Calculations on one O atom on free-standing monolayer h-BN with a single N vacancy (the relaxed defect's two sides differ, and one is called the upper, at the transition state for passing through) with HSE06-D3(BJ) on r2SCAN+rVV10 geometries yield a net spin moment of 1 μB and a calculated gap between the filled and empty levels at Γ (in a periodic sheet of 71 atoms) of 0.92 eV.
With HSE, we obtain for the H-decorated Hf_In defect in the near-interface region of a-Al2O3 on bixbyite In2O3(001) (depth into In2O3 (bixbyite) from interface 1: 3.7 Å) (remark: one site in one model) a net spin moment (charge state +2) of 0.00 μB.
With HSE, we obtain for hydrogen interstitial near the heterointerface of an amorphous Al2O3 film on amorphous In3GaZn2O8 (on the a-Al2O3 side, 0.5 Å from interface 2, bonds: 1 O at charge +1, 1 In and 1 Zn at charge -1) (remark: one site in one model) a net spin moment (charge state -1) of 0.00 μB, a length of the H atom's shortest bond, to Zn (charge state -1) of 1.702 Å and an intrinsic atomic orbital (IAO) charge of the H atom (charge state -1) of -0.34 e.
Calculations on an O vacancy with added H near the interface of amorphous Al2O3 on amorphous InGaZnO4 (5.1 Å into the amorphous Al2O3 from interface 2) with HSE (remark: one site in one model; the passivant doesn't stay bonded at the defect) yield a net spin moment (charge state +2) of 1 μB, a length of the H atom's shortest bond, to O (charge state +2) of 0.988 Å, an intrinsic atomic orbital (IAO) charge of the H atom (charge state +2) of 0.41 e and a largest Hirshfeld spin of one atom, on Al (charge state +2) of 0.39 μB.